Computed values

| compound | system | functional | remark | ground-state partial charge on Ir from Bader analysis [e] | Bader charge of Ir with the core hole (hole charge included) [e] |
|---|---|---|---|---|---|
| bare Ir(111) slab | surface Ir atom (bonded to 9 Ir, and to W of the adsorbate; level with the adsorbate-free surface's top heavy atom) beside the adsorbed product of the step W(CO)6 → W(CO)5* + CO*, coverage 0.98 per nm² | r²SCAN on r²SCAN+rVV10 geometries | the product may have lower forms | -0.24 | -0.38 |